Simulation summary

compound  system  method  remark  result
the gas-phase dissociation MoBr(CO)4 → Mo(CO)4 + Br  -  r2SCAN-D4//ωB97X-D3(BJ)  not checked against measurements  bond dissociation energy at 0 K 2.58 eV
amorphous In-Ga-O with In:Ga = 1:1  Ga atom (bonded to 4 O; 3.34 Å from the defect) at interstitial H (charge -1; as a hydroxyl; nearest metals In at 2.7 Å, In at 2.7 Å, Ga at 2.9 Å, In at 3.0 Å and In at 3.0 Å)  r2SCAN  not checked against measurements; a learned potential made the glass; metals trap two of the electrons, and in HSE06 such forms are almost never as stable as charge +1; without the cell's charged background, about 0.2 eV higher per unit of positive charge; with the core hole its sign may differ  Ga 1s binding energy shift without final-state effects, relative to the Ga average in the defect-free film 0.03 eV; Ga 1s binding energy shift in the initial-state approximation, relative to the same atom without the defect 0.10 eV
4H-SiC  arsenic substitutional on silicon complexed with a nitrogen substitutional on carbon (AsSi–NC), 4H polytype, charge +1, spin 1/2, on the hexagonal site of C and the quasi-cubic site of Si, about Cs symmetry, nucleus: C with 4 Si at 1.86 to 1.90 Å, 4.67 Å from the atom with the most spin, mean of 2 alike  r2SCAN on HSE06 geometries  in a test radical the isotropic part was over 25% off the all-electron value  ¹³C Fermi contact term a 15.3 MHz; b(¹³C) (where A∥ = a + 2b) 1.09 MHz
amorphous In-Ga-Zn oxide (In:Ga:Zn = 1:2:1)  O atom (bonded to 2 Ga and 1 Zn; 3.35 Å from the defect) at interstitial H (charge -1; as a hydroxyl; nearest metals Ga at 2.5 Å, Ga at 2.6 Å, Ga at 2.6 Å, In at 2.7 Å and Ga at 3.4 Å)  HSE06 on r2SCAN geometries  such values missed their lab check; a learned potential made the glass; metals trap two of the electrons, and in HSE06 such forms are almost never as stable as charge +1; includes a lasting rearrangement of the glass  ¹⁷O NMR quadrupolar coupling parameter C_Q -3.78 MHz